Calculated properties

Formula, Symmetry, Case, Method, Remark, Result
β-strontium carbodiimide, -, "oxygen substitutional on nitrogen, in the growth that favours it most", r²SCAN with HSE06 band edges, -, formation energy with the Fermi level at midgap 1.61 eV
Nb5N6 (niobium nitride), "P6_3/mcm, #193", "neutral nitrogen vacancy, N-rich", r²SCAN, -, unrelaxed E_form 2.99 eV; change in net magnetic moment 0.0 μB
Bi2Si2O7, "C2/m, #12", "fluorine substitutional on oxygen, site 8j at 0.25 0.15 0.25", r²SCAN with HSE06 band edges, further charges may be stable, (+1/0) thermodynamic transition level above the valence band edge 2.55 eV; (+1/0) thermodynamic transition level below the conduction band edge 0.94 eV
Ag4(SO4)Te, "P2_13, #198", "neutral oxygen vacancy, site 4a at 0.28 0.28 0.28, O-rich", r²SCAN, -, energy of formation 2.5 eV
Ni2RhS4 (nickel rhodium sulfide), "Imma, #74", "(001) slab, terminated by Ni2S4 over Ni and, on the other side, terminated by Ni over 2 S", r²SCAN, -, mean surface energy γ 0.69 J m-2; isotropic part of the mean tensile surface stress 0.4 N/m
rock-salt manganous oxide, -, "Mn/O site exchange, charge: 0", r²SCAN+U, "ends as another defect, in which an exchanged atom lies far from the site that it was given", E_f (close antisite pair) 11.20 eV
MgSc2S4, Fd-3m, "Co on Mg's site, in the growth that favours it most", r²SCAN with HSE06 band edges, -, formation energy with the Fermi level at midgap 0.22 eV
Ba-Mg-In compound BaMgIn11, "C2/m, #12", "(021) slab, terminated by In over In and MgIn3 and, on the other side, terminated by BaIn4 over In", r²SCAN, -, mean surface energy γ 0.40 J m-2; isotropic part of the mean tensile surface stress 0.9 N/m
nickel(II) pyrovanadate, "P2_1/c, #14", "neutral nickel vacancy, site 4e at 0.3 0.11 0.18, Ni-rich", r²SCAN+U, -, energy of formation 5.3 eV
C10H8CoN8O2, P-1, "(100) surface, ending in N over N and 2 C, from the bulk band edges", r²SCAN+rVV10, -, electron affinity (EA) 4.8 eV
Dy-Tl compound Dy5Tl3, "P6_3/mcm, #193", "(10-10) slab, terminated by Dy over Dy and Tl", r²SCAN, -, E_vac − EF 3.1 eV
dimagnesium silicate, "Cmc2_1, #36", "oxygen vacancy, site 4a at 0 0.29 0.64", r²SCAN with HSE06 band edges, further charges may be stable, (+2/+1) thermodynamic transition level above the valence band edge 3.79 eV; (+2/+1) thermodynamic transition level below the conduction band edge 2.96 eV; (+1/0) thermodynamic transition level above the valence band edge 4.06 eV; (+1/0) thermodynamic transition level below the conduction band edge 2.68 eV